DFT results

Within HSE06 hybrid DFT, substitutional Lu on the Gd site in zircon gadolinium vanadate (site fraction 1/6) is found to have a calculated widest gap near the Fermi level of 4.554 eV, a calculated gap between filled and empty levels of 4.554 eV, a net spin moment of the cell of 35 μB and a largest spin moment on one atom of 6.947 μB.